Calculations on La2FeRuGe2 (P21/m) (2 + 2 superlattice) with DFT-r2SCAN yield a mean interatomic distance between ruthenium and its 4 nearest neighbouring atoms of 2.509 Å and a mean interatomic distance between iron and its 4 nearest neighbouring atoms of 2.428 Å.